With TM, we obtain for AlInGe$_2$O$_7$ (Imma, orthorhombic) (remark: doubtful: the cell and its end members may not have kept one structure) an energy of mixing from In2Ge2O7 and Al2Ge2O7 in the Fd-3m structure of -5.924 meV/atom.